Simulation summary

Formula; System; Theory; Remark; Mean effective charge of a metal cation over its polar off-centre shift [e]
2D Sn₂SSe (SnS prototype), top Sn+S, bottom Sn+Se; geometry optimization started from a polar phase; DFT-PBEsol; not checked against measurements; 4.9